DFT results

1. MnSe₆Ti₂ (C2/m): LDA average DOS within approximately ±0.4 eV of the Fermi level 0.422 states/eV per atom, spin polarisation in the vicinity of the Fermi level 5.66 %, highest spin moment of any atom 3.248 μ_B
2. CaPt3PdB (P6/mmm), Sr substituting for Ca (18-fold site), 16.7% Sr: PBEsol average DOS within approximately ±0.4 eV of the Fermi level 0.439 states/eV per atom